We ran r2SCAN on tetragonal Nb3 Ru1 (P4/mmm, #123) and found that its density of electronic states g(E) within roughly 0.4 eV on either side of the Fermi level is 0.578 states/eV per atom. We ran r2SCAN on a neutral P-on-Rh antisite (site 2 of 2) in LaRh2P2 (P3221) (30-atom cell) and found that its density of electronic states g(E) within roughly 0.4 eV on either side of the Fermi level is 0.498 states/eV per atom. We ran r2SCAN on antimony replacing germanium (Sb_Ge) (next to 6 Co and 3 Ti) in trigonal Co1 Ge1 Ti1 (P31m, #157) (substituted fraction x = 1/9) (remark: doubtful: the cell isn't fully relaxed) and found that its density of electronic states g(E) within roughly 0.4 eV on either side of the Fermi level is 0.630 states/eV per atom, its spin polarisation of the electronic states near the Fermi level is -6.61 %, its net magnetic moment of the simulation cell (spin only) is 6.899 μB and its max. atomic spin moment ms is 1.034 μB. When orthorhombic Al6 Co1 Ru5 (Cmmm, #65) is calculated with r2SCAN, the density of electronic states g(E) within roughly 0.4 eV on either side of the Fermi level is 0.703 states/eV per atom. We ran LDA on hexagonal C2 Ga1 Si1 Ti4 (P-6m2, #187) and found that its density of electronic states g(E) within roughly 0.4 eV on either side of the Fermi level is 0.388 states/eV per atom. We ran r²SCAN+SOC on lead replacing antimony (Pb_Sb) in hexagonal La1 Ni1 Sb1 (P6_3/mmc, #194) (substituted fraction x = 1/8) and found that its density of electronic states g(E) within roughly 0.4 eV on either side of the Fermi level is 0.534 states/eV per atom. When the neutral nickel vacancy (V_Ni) (site 1 of 3) in tetragonal Ca2 In1 Ni4 Sb3 (P-4m2, #115) (periodic cell with 30 atoms) is calculated with PBEsol, the density of electronic states g(E) within roughly 0.4 eV on either side of the Fermi level is 0.558 states/eV per atom. When a neutral hydrogen interstitial (H_i) in orthorhombic Mo1 V6 W1 (Amm2, #38) (periodic cell with 32 atoms) is calculated with optB88-vdW, the density of electronic states g(E) within roughly 0.4 eV on either side of the Fermi level is 1.213 states/eV per atom. We ran OFR2 on the neutral hafnium vacancy (V_Hf) in tetragonal C2 Hf1 Ti1 (P4/nmm, #129) (periodic cell with 32 atoms) and found that its density of electronic states g(E) within roughly 0.4 eV on either side of the Fermi level is 0.238 states/eV per atom. When HfPtAl (P-62c) is calculated with r2SCAN, the density of electronic states g(E) within roughly 0.4 eV on either side of the Fermi level is 0.364 states/eV per atom. We ran LDA on orthorhombic Al1 Ni3 Tl1 Y1 (Imma, #74) and found that its density of electronic states g(E) within roughly 0.4 eV on either side of the Fermi level is 0.818 states/eV per atom. We ran PBEsol on neutral antisite gallium on the chromium sublattice (Ga_Cr) in rhombohedral C1 Cr2 Ga1 (R-3m, #166) (periodic cell with 28 atoms) and found that its density of electronic states g(E) within roughly 0.4 eV on either side of the Fermi level is 0.868 states/eV per atom, its spin polarisation of the electronic states near the Fermi level is 2.06 %, its net magnetic moment of the simulation cell (spin only) is 7.598 μB and its max. atomic spin moment ms is 0.831 μB. We ran HISS on neutral antisite copper on the platinum sublattice (Cu_Pt) in tetragonal Cu1 Ga1 Pt2 (I4/mmm, #139) (periodic cell with 32 atoms) and found that its density of electronic states g(E) within roughly 0.4 eV on either side of the Fermi level is 0.189 states/eV per atom. When iridium replacing platinum (Ir_Pt) in L12 MnPt3 (substituted fraction x = 1/24) is calculated with HISS, the density of electronic states g(E) within roughly 0.4 eV on either side of the Fermi level is 0.396 states/eV per atom, the spin polarisation of the electronic states near the Fermi level is 8.58 % and the max. atomic spin moment ms is 4.408 μB. We ran LDA on zirconium replacing hafnium (Zr_Hf) (next to 6 Au and 4 Rh) in tetragonal Au3 Hf2 Rh1 (P4mm, #99) (substituted fraction x = 1/8) and found that its density of electronic states g(E) within roughly 0.4 eV on either side of the Fermi level is 0.464 states/eV per atom. When L12 NbRu3 (Pm-3m, #221) is calculated with HISS, the density of electronic states g(E) within roughly 0.4 eV on either side of the Fermi level is 0.811 states/eV per atom. When tetragonal Au2 Ca1 Si2 (I4/mmm, #139) is calculated with r2SCAN, the density of electronic states g(E) within roughly 0.4 eV on either side of the Fermi level is 0.276 states/eV per atom. When gold replacing platinum (Au_Pt) in C15 PuPt2 (substituted fraction x = 1/16) is calculated with PBEsol, the density of electronic states g(E) within roughly 0.4 eV on either side of the Fermi level is 2.199 states/eV per atom, the spin polarisation of the electronic states near the Fermi level is 81.50 %, the net magnetic moment of the simulation cell (spin only) is 41.83 μB and the max. atomic spin moment ms is 4.987 μB. We ran r2SCAN on tetragonal Al4 Cu3 La2 Pd1 (P-4m2, #115) and found that its density of electronic states g(E) within roughly 0.4 eV on either side of the Fermi level is 0.615 states/eV per atom. We ran HSE06 on Pd7Al3 (P-1) and found that its density of electronic states g(E) within roughly 0.4 eV on either side of the Fermi level is 0.228 states/eV per atom. We ran PBEsol on indium replacing platinum (In_Pt) in L12 TiPt3 (Pm-3m, #221) (dopant: In, 16.7%) (remark: doubtful: the average over energy may be far from the value at the Fermi level itself, and can even change the other way) and found that its density of electronic states g(E) within roughly 0.4 eV on either side of the Fermi level is 1.005 states/eV per atom. When tetragonal Ga2 In6 Sr1 (P4/mmm, #123) is calculated with PBEsol, the density of electronic states g(E) within roughly 0.4 eV on either side of the Fermi level is 0.425 states/eV per atom. When Hf substituting for Zr (14-fold site) in Zr6FeSb2 (P31m) (1 in 18) is calculated with r²SCAN+SOC, the density of electronic states g(E) within roughly 0.4 eV on either side of the Fermi level is 0.903 states/eV per atom. We ran HISS on arsenic replacing silicon (As_Si) in orthorhombic Al3 Fe1 Si2 (Pbcn, #60) (substituted fraction x = 1/8) and found that its density of electronic states g(E) within roughly 0.4 eV on either side of the Fermi level is 0.161 states/eV per atom. When LaCoGeN (P4/nmm) is calculated with rev-vdW-DF2, the density of electronic states g(E) within roughly 0.4 eV on either side of the Fermi level is 0.485 states/eV per atom. When tetragonal Cr1 Nb1 Ni14 (P4/mmm, #123) is calculated with PBEsol, the density of electronic states g(E) within roughly 0.4 eV on either side of the Fermi level is 1.486 states/eV per atom, the spin polarisation of the electronic states near the Fermi level is -13.30 % and the max. atomic spin moment ms is 1.118 μB. When monoclinic C1 Fe1 Ga1 Mn2 (P2/m, #10) is calculated with N12 (remark: doubtful: the result may owe much to the strain of another method's geometry), the density of electronic states g(E) within roughly 0.4 eV on either side of the Fermi level is 0.979 states/eV per atom, the spin polarisation of the electronic states near the Fermi level is -33.93 % and the max. atomic spin moment ms is 2.091 μB. We ran r2SCAN on neutral antisite sulfur on the selenium sublattice (S_Se) (site 7 of 7) in monoclinic Pt2 S1 Se7 V2 (Pm, #6) (periodic cell with 24 atoms) and found that its density of electronic states g(E) within roughly 0.4 eV on either side of the Fermi level is 0.254 states/eV per atom, its spin polarisation of the electronic states near the Fermi level is 60.87 %, its net magnetic moment of the simulation cell (spin only) is 3.999 μB and its max. atomic spin moment ms is 1.384 μB. We ran PBEsol on Zr substituting for Sn in Ti3Sn (Pm-3m) (1 in 8) and found that its density of electronic states g(E) within roughly 0.4 eV on either side of the Fermi level is 1.370 states/eV per atom. We ran PBEsol on a neutral Bi interstitial in Sn3SbBi3 (P-1) (28-atom cell) and found that its density of electronic states g(E) within roughly 0.4 eV on either side of the Fermi level is 0.530 states/eV per atom. We ran PBEsol on the neutral indium vacancy (V_In) in cubic Ag1 In1 Zr6 (Pm-3, #200) (periodic cell with 32 atoms) and found that its density of electronic states g(E) within roughly 0.4 eV on either side of the Fermi level is 1.076 states/eV per atom. When Cl substituting for Se (next to 2 Ta and 1 W) in TaWS3Se (P1) (1 in 4) is calculated with SOGGA, the density of electronic states g(E) within roughly 0.4 eV on either side of the Fermi level is 0.370 states/eV per atom.